compound; symmetry; method; result
CaMnO(SeO₃); P2₁/c; r2SCAN+U; ΔEf -2.00 eV atom⁻¹
Ba₃RhSe₅; P2₁; r2SCAN meta-GGA; "maximum local magnetic moment 0.05 μB; magnetic polarization J 0.00 T; abs((N_↑ − N_↓)/(N_↑ + N_↓)) at EF 3 %"
Ra₂SiO₄; C2/c; HSE06 hybrid DFT; calculated band gap 4.91 eV
MgNiPd₂(100) slab; P4/mmm; r2SCAN meta-GGA; surface energy γ 1.47 J m-2